Computed values

r²SCAN with HSE06 band edges run on C (Fd-3m, #227), substitutional Zn, defect formation energy minimized over growth conditions finished: formation energy with the Fermi level at midgap = 9.39 eV
r²SCAN with HSE06 band edges run on ζ-Nb2O5, Cr at the Nb position, defect formation energy minimized over growth conditions finished: formation energy with the Fermi level at midgap = 1.66 eV
r²SCAN with HSE06 band edges run on SnB4O7 (Pmn21), N on O's site, site 4b at 0.22 0.87 0.27, in the growth that favours it most (remark: further charges may be stable) finished: formation energy with the Fermi level at midgap = 0.64 eV
r²SCAN+rVV10 with HSE06 band edges run on Te (R-3, #148), substitutional As, defect formation energy minimized over growth conditions (remark: further charges may be stable) finished: formation energy with the Fermi level at midgap = 0.29 eV
r²SCAN with HSE06 band edges run on Ba4SrO5 (I4/m, #87), Li at the Sr position, defect formation energy minimized over growth conditions finished: formation energy with the Fermi level at midgap = 0.38 eV
r²SCAN+rVV10 with HSE06 band edges run on Te2SO7 (Pmn21), Sn on Te's site, in the growth that favours it most (remark: further charges may be stable) finished: formation energy with the Fermi level at midgap = 0.76 eV
r²SCAN with HSE06 band edges run on Y6WO12 (R-3, #148), W-on-Y antisite, defect formation energy minimized over growth conditions finished: formation energy with the Fermi level at midgap = -1.57 eV
r²SCAN with HSE06 band edges run on Al3O3N (R-3m, #166), Gd at the Al position, growth environment most conducive to this defect, lattice site 6c (0, 0, 0.37) finished: formation energy with the Fermi level at midgap = 2.42 eV
r²SCAN with HSE06 band edges run on YVO4 (Cmcm), Si on V's site, in the growth that favours it most (remark: further charges may be stable) finished: formation energy with the Fermi level at midgap = 1.21 eV
r²SCAN with HSE06 band edges run on double perovskite Sr2SmSbO6, W at the Sb position, defect formation energy minimized over growth conditions (remark: further charges may be stable) finished: formation energy with the Fermi level at midgap = -0.22 eV
r²SCAN with HSE06 band edges run on Sr2NF (Fd-3m, #227), F monovacancy, defect formation energy minimized over growth conditions finished: formation energy with the Fermi level at midgap = 0.22 eV
r²SCAN with HSE06 band edges run on Bi2Ti2O7 (C2/m, #12), Sn at the Bi position, defect formation energy minimized over growth conditions finished: formation energy with the Fermi level at midgap = 0.43 eV
r²SCAN with HSE06 band edges run on scheelite-type KTcO4 (I41/a, #88), K self-interstitial, defect formation energy minimized over growth conditions (remark: further charges may be stable) finished: formation energy with the Fermi level at midgap = -0.02 eV
r²SCAN with HSE06 band edges run on SrNb2O6 (P21/c), Cl on O's site, site 4e at 0.25 0.14 0.37, in the growth that favours it most (remark: further charges may be stable) finished: formation energy with the Fermi level at midgap = 0.07 eV
r²SCAN+rVV10 with HSE06 band edges run on Cd5TeS4 (I-4m2), interstitial Te, in the growth that favours it most finished: formation energy with the Fermi level at midgap = 1.85 eV
r²SCAN with HSE06 band edges run on triclinic Mg2V2O7, Mg monovacancy, 2i site at (0.01, 0.29, 0.08), under the growth conditions most favorable for the defect finished: formation energy with the Fermi level at midgap = 3.11 eV